Q: What does HSEsol give for the (100) surface of Sr2TiSnO6 [I4/m] (8.4 Å film)?
A: The CBM depth below vacuum is 3.44 eV.

Q: What does DFT-PBE give for a neutral As vacancy (VAs) in InAs (supercell of 32 atoms, under arsenic-rich conditions)?
A: The energy of formation is 2.52 eV.

Task: estimate the DFT-PBEsol result for the (010) Pt₂LaGeSi surface [Pmm2, No. 25] (6.5-Å-thick slab).
Answer: surface energy σ 1.31 J/m^2

Q: What does DFT-PBE give for the (100) surface of SnSiO4 [I-4] (5.3 Å film)?
A: The surface energy σ is 0.57 J/m^2.

Task: estimate the DFT-PBE result for a Ge-for-Ga substitution (GeGa) (site 2 of 3) in Nb₃Ga₃N₈ [Pm, No. 6] (1 out of 6).
Answer: cell parameter a 8.270 Å, b lattice parameter 3.312 Å, c-axis length 8.222 Å, mean distance between the dopant and its 4 nearest neighbours 1.896 Å and atomic volume change ΔΩ/Ω_0 -0.151 %

Task: estimate the PET-OMat-S (machine-learned potential) result for a Ge-for-Si substitution (GeSi) in SiO₂ [P6₃22, No. 182] (1 out of 12).
Answer: substitution energy 3.75 eV

Q: What does r²SCAN+rVV10 give for Mo₂WTaS₈ [Pmm2, No. 25]?
A: The cell parameter a is 3.216 Å, the b lattice parameter is 12.29 Å and the c-axis length is 5.573 Å.

Q: What does HSE06@PBE give for Ga₃P₂As [P3m1, No. 156]?
A: The calculated largest spacing between adjacent energy levels near the Fermi level is 2.058 eV and the calculated energy gap between occupied and unoccupied states is 2.058 eV.